the gas-phase dissociative electron attachment e⁻ + SI2 → SI⁻ + I by PBE0-D3(BJ)//ωB97X-D3(BJ) (remark: not checked against measurements) -> E$_{th}$ (thermochemical, 0 K) -0.82 eV
bare W(110), reaction HfCl4 → HfCl3* + Cl* at a full inhibitor layer of pyrrole (bound by pyrrole → C4H4N* + ½ H2; 4.7 per nm²), 1.48 nm² cell by r2SCAN+rVV10 -> Bader net atomic charge of the reacting W at the saddle point 0.22 e, Bader net atomic charge of the reacting Hf at the saddle point 2.35 e, Bader net atomic charge of the reacting Cl at the saddle point -0.66 e
bulk GaF3 (R-3c), etch reaction GaF3(s) + 3 HNMe2(g) → Ga(NMe2)3(g) + 3 HF(g) by RPBE//r2SCAN+rVV10 (remark: only r2SCAN+rVV10 has a lab check's verdict) -> net reaction energy per atom removed 3.03 eV
ligand-loss step on Al/Ir-terminated IrAl(110) (Ir(CH$_3$C(CH$_2$)CH$_3$)(CO)$_3$* → Ir(CO)$_3$* + CH$_3$C(CH$_2$)CH$_3$*) by rev-vdW-DF2 (remark: this method puts whole depositions too far uphill) -> reaction energy with each species adsorbed separately -0.53 eV
silicon (001) (clean, 2x1 reconstruction), band of the skeletal bend at C bonded to four Si (mixed with the C-Si stretch of SiH3 bonded to C; one mode per cell) at the reacting site after the step SiH4(g) → SiH3* + H* (at the two atoms of one dimer (bare Si and bare C)), cell area 2.4 nm² by rev-vdW-DF2 (remark: not checked against measurements; the product may have lower forms) -> infrared intensity I$_⊥$ (per cell, field perpendicular to the surface plane) 0.9 km/mol
amorphous Al2SiO5, reaction Al-O + H2O → Al-OH + H-O of one molecule with one Al-O bond, at one 1.8 Å bond picked as typical, with the attacked Al bonded to 4 O, and the leaving O to 3 Al at angles of 123° and 127° to the bond by PBE0-D3(BJ) on r2SCAN+rVV10 geometries (remark: a learned potential made the glass) -> calculated E$_g$(Γ) before the molecule arrives 6.47 eV, calculated reactant-state energy gap of the cell at the Gamma point (molecule alongside) 6.56 eV
interstitial O near the a-HfO$_2$/a-InGaZnO$_4$ interface, at a depth of 3.9 Å in amorphous HfO$_2$ from interface 1, bonded to 3 Hf + 1 O for q = +2 and to 3 Hf for q = -2 by HISS (remark: one site in one model; a metastable level in HSE06; the glass itself may hold the carrier; not converged with the cell's size; the same calculation in HSE06 missed its lab check) -> trap energy E$_T$ − E$_V$ for the 0/-1 transition, with respect to the a-InGaZnO$_4$ valence band 3.18 eV
BN* dissociation to B* and N* on the Rh(211) surface by optB88-vdW//rev-vdW-DF2 (remark: not checked against measurements) -> reaction energy with each species adsorbed separately 0.11 eV
Si dangling bond (backed by two N and one O) with added OH near the interface of Si2N2O on Si(001), within non-crystalline Si$_2$N$_2$O, 3.5 Å from interface no. 1 by DFT (r2SCAN) (remark: one site in one model; the site was built around H, so may be tight; a lower structure may be missing; not checked against measurements) -> energy released on binding a free OH radical (positive if bound), charge 0 throughout 5.59 eV, binding energy (positive if bound) relative to a free OH radical (Fermi level at the VBM of Si) 5.59 eV, binding energy (positive if bound) relative to a free OH radical (Fermi level at mid-gap of Si) 5.59 eV, binding energy (positive if bound) relative to a free OH radical (Fermi level at the CBM of Si) 5.59 eV
SiH3(NEt2) adsorbed on Ru(0001), with a full layer of H in fcc hollows, coverage 0.99 per nm², intact by r2SCAN+rVV10 -> deformation energy of the surface 1.74 eV, deformation energy of the adsorbate 1.74 eV, interaction energy of adsorbate and substrate frozen in their adsorbed geometries -4.23 eV, non-local dispersion part of the adsorption energy -0.68 eV
interstitial H in amorphous In-Ga-Zn oxide (In:Ga:Zn = 1:3:2), 168-atom sample no. 5, Fermi level at the conduction band minimum, against ½H2 by HSE06 (relaxed in HSE06) (remark: a learned potential made the glass; not checked against measurements) -> defect formation energy at the lowest-energy site, q = +1 -0.79 eV, minimum E$_{form}$ over sites (q = -1, non-hydride structures omitted at q = -1) 0.59 eV
H interstitial in amorphous In-Ga-Zn-O (In:Ga:Zn = 1:3:6), -1 charge state, Zn–OH–Ga hydroxyl, d(Zn–O) = 1.98 Å, d(Ga–O) = 2.02 Å, d(H···O) = 2.43 Å to the next O by DFT (r2SCAN) (remark: a learned potential made the glass; this method's wavenumbers just missed their lab check) -> ν_O-H (harmonic) 3721 cm⁻¹, d(O–H) 0.964 Å, H Bader charge 0.54 e